DFT results

| Formula | Case | Method | Remark | Result |
|---|---|---|---|---|
| freestanding (001)-oriented rutile GeO₂ (P42/mnm) film 10 cation layers thick | (2×2) surface cell of 78 Å², 8 H₂O adsorbed per side | r2SCAN+rVV10 | not checked against measurements | ECoN in cation layer 1 from the surface (mean of both sides) 6.0; ECoN in cation layer 2 from the surface (mean of both sides) 6.0; ECoN in cation layer 3 from the surface (mean of both sides) 6.0; ECoN in cation layer 4 from the surface (mean of both sides) 6.0; ECoN in cation layer 5 from the surface (mean of both sides) 6.0 |
| O-doped 2H-MoS₂ (P63/mmc, 6.25% of S sites substituted, 2.3×10²¹ cm⁻³) | non-SOC calculation, bulk layered phase, ordered array of charge-neutral dopants, undoped lattice constants from r2SCAN+rVV10 | r2SCAN on r2SCAN+rVV10 geometries | the same calculation in HSE06 missed its lab check; other states lie between the host-like edges | theoretical change in E_g with doping (host-like valence edge to host-like conduction edge) 0.003 eV |